Calculations on the (11-20) surface of Ti2RhC (R-3m) (7.4 Å film) with PBEsol yield a surface energy per unit area of 2.61 J m⁻².